{"formula": "orthorhombic Au8AgIn2", "sg": "Immm", "case": "(001) facet, 11.8 Å thick layer", "xc": "r²SCAN", "surface energy σ [J/m2]": 0.9}
{"formula": "Mg4HfSnO8", "sg": "F-43m", "case": "neutral Li interstitial, 28-atom cell", "xc": "AM05", "remark": "doubtful", "total magnetic moment per cell [μ_B]": 0.000, "largest atomic spin magnetic moment [μ_B]": 0.000}
{"formula": "rhombohedral RbNaHg2Br6", "sg": "R-3", "case": "(11-20) facet, 10.7 Å thick layer", "xc": "r²SCAN", "remark": "doubtful: the cells may differ in a second way, such as a distortion that only some of them made, so their differences needn't come from the stated change", "computed lowest direct bandgap [eV]": 3.107}
{"formula": "trigonal RbScGeBr6", "sg": "P312", "case": "point defect Ti_Sc, 1 of 6 replaced", "xc": "r²SCAN", "remark": "doubtful", "ΔE_sub [eV]": 2.2}
{"formula": "HfIn2", "case": "(010) film, about 14 Å thick, with Cd for the outermost In", "xc": "r²SCAN", "DOS within ~0.2 eV of EF [states/eV per atom]": 0.526}
{"formula": "tetragonal Cs2NiCl5", "sg": "I4mm", "xc": "r²SCAN", "volume per atom [A^3/atom]": 33}
{"formula": "Ag2SiSTe2", "sg": "Cmc21", "xc": "MN12-SX", "computed band gap [eV]": 1.5}
{"formula": "trigonal V2Ru", "sg": "P-3m1", "xc": "r2SCAN+D3(BJ)-ATM+SOC", "E_f [eV/atom]": -0.4}
{"formula": "tetragonal Ta4Mo", "sg": "I4/m", "case": "(100) facet, 18.2 Å thick layer", "xc": "BLYP", "work function Φ [eV]": 3.7}
{"formula": "Ba4Ca3MgGe4", "sg": "Pm", "xc": "HSE06", "computed band gap [eV]": 0.6}
{"formula": "cubic CoIn4", "sg": "Pm-3m", "xc": "r²SCAN", "bulk modulus [GPa]": 62}
{"formula": "orthorhombic Ga3AlP3As", "sg": "Pmm2", "case": "point defect As_P× (site 4 of 6), 32-atom supercell, referenced to the pure elements", "xc": "PBEsol", "E_f [eV]": 0.3}